Computed values

Within SevenNet-0 (machine-learned potential), Ni9ZnBi2 (space group P4/mmm, no. 123) (lattice fixed to that of Ni9ZnSb2) is found to have an elastic stiffness constant C44 of 73.62 GPa, a polycrystalline Poisson's ratio ν (Hill average) of 0.348, a longitudinal wave velocity of the polycrystalline aggregate of 4.966 km s⁻¹, a vt (polycrystal) of 2.400 km s⁻¹ and a Debye temperature ΘD from the average sound velocity of 347.1 K.
TaCoSi (space group R-3m, no. 166) was studied in SevenNet-l3i5 (machine-learned potential), where its elastic stiffness constant C44 equals 72.47 GPa, its polycrystalline Poisson's ratio ν (Hill average) equals 0.359, its longitudinal wave velocity of the polycrystalline aggregate equals 4.965 km s⁻¹, its vt (polycrystal) equals 2.326 km s⁻¹ and its Debye temperature ΘD from the average sound velocity equals 314.9 K.
Within r²SCAN, SnGe5N8 (space group F-43m) (on the lattice of SnSi5N8) is found to have an elastic stiffness constant C44 of 249.3 GPa, a polycrystalline Poisson's ratio ν (Hill average) of 0.322, a longitudinal wave velocity of the polycrystalline aggregate of 9.224 km s⁻¹, a vt (polycrystal) of 4.731 km s⁻¹ and a Debye temperature ΘD from the average sound velocity of 757.1 K.
Within LDA, Rb2KNF6 (space group Fm-3m, no. 225) is found to have an elastic stiffness constant C44 of 13.60 GPa, a polycrystalline Poisson's ratio ν (Hill average) of 0.317, a longitudinal wave velocity of the polycrystalline aggregate of 4.714 km s⁻¹, a vt (polycrystal) of 2.439 km s⁻¹ and a Debye temperature ΘD from the average sound velocity of 332.5 K.